1. InGaAl2P4 (I-42m, no. 121), Ge(Al) defect, 1-in-16 replacement: r2SCAN+D3(BJ)-ATM substitution energy 2.45 eV
2. In4Se3S, As(Se) defect (site 3 of 3) in a sheet, 1-in-12 replacement: MACE-MPA-0 (machine-learned potential) substitution energy 1.41 eV
3. CaLa2Pt2 (P4/mbm): TASK density of states within about 0.2 eV of the Fermi level 0.716 states/eV per atom
4. Ga6PAs5(1 0 0) slab (C2, no. 5), film 17.9 angstroms in thickness: r2SCAN+SOC ionization energy 5.15 eV